Crystal & Symmetry & Case & Method & Remark & Specific surface energy [J m-2] \\
\hline
Cs2LiSbCl6 & Fm-3m & (110) facet & r2SCAN+rVV10 & - & 0.3 \\
Sr3Sn4Sb & I4/mcm & (001) facet & r2SCAN+rVV10 & - & 0.6 \\
SmCuPb & P63mc & (10-12) facet, another termination & r²SCAN & - & 1.1 \\
HfTi3 & P6/mmm & (20-21) facet & r2SCAN+rVV10 & - & 2.4 \\
orthorhombic perovskite CaTaO2N & - & (100) facet & r²SCAN & - & 1.3 \\
ScCu4Ag & F-43m & (100) surface & r²SCAN & - & 1.6 \\
Tl3ErSe3 & P21/m & (001) facet & r²SCAN & - & 0.1 \\
K2Sn2S3 & I213 & (100) facet & r2SCAN+rVV10 & perhaps lowered by a distortion & 0.4 \\
AgTiO(PO4) & Pna21 & (001) facet & r²SCAN & - & 0.8 \\
RuZn4 & I4/m & (121) surface & r²SCAN & - & 1.2 \\
Pd7In5 & C2/m & (11-1) facet & r²SCAN & - & 1.0 \\
Li2BaAu3 & Cmcm & (110) facet & GGA-PBEsol & - & 0.6 \\
BaTiN2 & P4/nmm & (001) facet & r²SCAN & - & 0.4 \\
LaGaTeO6 & P-31c & (10-11) surface & r²SCAN & may be polar & 1.2 \\
C40 TaSi2 & - & (22-43) facet & r²SCAN & - & 2.2 \\
LiPdSn4 & I4/mcm & (105) surface & r2SCAN+rVV10 & - & 0.6 \\